| compound | symmetry | method | effective mass of electrons [m₀] |
|---|---|---|---|
| Mg2Hg3ZnS6 | P3m1 | HSE06 hybrid DFT | 0.16 |